r2SCAN-D4//ωB97X-D3(BJ) gives the gas-phase reaction SiH2(CH3)(N(CH3)2) + BH3 → SiH3N(CH3)2 + BH2CH3 (remark: not checked against measurements) a ΔH‡ (298 K, singlet path, vs. separated reactants) of 12.2 kJ/mol.